Computed values

The recoil ejection of F from the surface of silicon (100)-(2×1) with coadsorbed OH and H (one of each per dimer, non-alternating along the row) after replacement of OH with fluorine to a coverage of 3.4 × 10¹⁴ atoms/cm² (single recoil event of 6.816 eV, outermost F knocked outward at 0° to the surface normal, 1 F-Si bond to the substrate, 1.18 nm² supercell at 0 K) was studied in r2SCAN molecular dynamics, where its net potential-energy increase ΔEp after 6.76 fs equals 1.56 eV, its net potential-energy increase ΔEp after 14.86 fs equals 3.23 eV, its net potential-energy increase ΔEp after 23.86 fs equals 4.33 eV, its net potential-energy increase ΔEp after 35.86 fs equals 5.17 eV, its net potential-energy increase ΔEp after 50.86 fs equals 5.66 eV and its net potential-energy increase ΔEp after 67.36 fs equals 5.73 eV.
Within r2SCAN molecular dynamics, one impact of a neutral 6.8 eV Xe atom on bare (111) face of Pt (45° off-normal incidence, aimed along a line 1.08 Å from one top-layer Pt atom and 1.87 Å from another, substrate temperature 0 K, depths relative to the highest substrate atom, negative above it) (remark: one trajectory, not a mean) is found to have a net potential-energy increase ΔEp after 369.2 fs of 0.92 eV.
Within r2SCAN molecular dynamics, one impact of a neutral 15 eV He atom on bare (100) face of W (incidence along the surface normal, impact parameter 0.46 Å with respect to first-layer W and 1.80 Å with respect to W at 1.5 Å depth, surface temperature 0 K, depth counted downward from the top host atom) (remark: one trajectory, not a mean) is found to have a net potential-energy increase ΔEp after 74.6 fs of 0.61 eV.
Within r2SCAN molecular dynamics, one impact of a neutral 15 eV Ar atom on rearranged form of amorphous Si3N4 with NH2 and NH (incident along the normal, aimed at a point 0.1 Å from the highest Si atom, on a line that passes 0.60 Å from H 0.7 Å above the top and 0.66 Å from N at the top, slab at 0 K, depths below the host's highest atom, negative above it) (remark: the total energy wasn't well conserved; one trajectory, not a mean; a learned potential made the glass) is found to have a net potential-energy increase ΔEp after 51.3 fs of 5.68 eV, a net potential-energy increase ΔEp after 76 fs of 10.28 eV, a net potential-energy increase ΔEp after 111.7 fs of 8.02 eV, a net potential-energy increase ΔEp after 134.9 fs of 6.38 eV, a net potential-energy increase ΔEp after 170.3 fs of 5.75 eV and a net potential-energy increase ΔEp after 186.9 fs of 6.04 eV.